Task: estimate the DFT-r2SCAN result for Y2Ge [Amm2].
Answer: magnetization M 0.19 μB per atom

Task: estimate the r2SCAN+U result for Ni2MoO5 [I4_1/amd].
Answer: maximum altermagnetic splitting ΔE_max 0.18 eV, avg. altermagnetic splitting ΔE_avg 0.032 eV and energy of the lowest non-altermagnetic order relative to the lowest altermagnetic order 7.9 meV per magnetic atom

Q: What does DFT-r2SCAN give for FeRhAl2 [I4/mmm]?
A: The theoretical density is 6.82 g cm⁻³, the E_compound − E_competing phases is 30 meV/atom, the cohesive energy is 5.00 eV/atom and the N(EF) is 0.22 per eV per atom.

Q: What does r2SCAN+rVV10 give for CdSnGe2Te4 [P4/mmm]?
A: The compression modulus is 54 GPa.

Task: estimate the DFT-r2SCAN result for Ta3AgSi [P4/mbm].
Answer: E_form -0.06 eV/atom

Task: estimate the r2SCAN+U result for CuB2O4 [P-1].
Answer: E_form -2.10 eV/atom

Task: estimate the DFT-r2SCAN result for In2AlO4 [P-3m1].
Answer: theoretical density 6.27 g cm⁻³, E_compound − E_competing phases 50 meV/atom, cohesive energy 5.06 eV/atom and N(EF) 0.02 per eV per atom

Task: estimate the DFT-r2SCAN result for Co3Ni4B3 [P63mc].
Answer: volume 9.0 A^3/atom

Q: What does DFT-r2SCAN give for TaN2 [C2/m]?
A: The volume is 13.6 A^3/atom.

Task: estimate the r2SCAN+U result for LaCo2F7 [P2_12_12_1].
Answer: theoretical density 4.82 g cm⁻³ and E_compound − E_competing phases 77 meV/atom

Q: What does DFT-r2SCAN give for Y2Si [I4/mmm]?
A: The volume is 25.4 A^3/atom.

Q: What does DFT-r2SCAN give for NbZnAlSi [P4/nmm]?
A: The E_form is -0.32 eV/atom.

Task: estimate the r2SCAN+U result for SrLa2Fe2O7 [I4mm].
Answer: compression modulus 161 GPa

Q: What does r2SCAN+U give for CaYNiF7 [P2_1]?
A: The theoretical density is 4.19 g cm⁻³ and the E_compound − E_competing phases is 43 meV/atom.

Task: estimate the DFT-r2SCAN result for MnGaB [Pmmn].
Answer: volume 11.6 A^3/atom

Task: estimate the DFT-HSE06 result for TlCuMoSe2S2 [C2].
Answer: calculated VBM–CBM gap 1.55 eV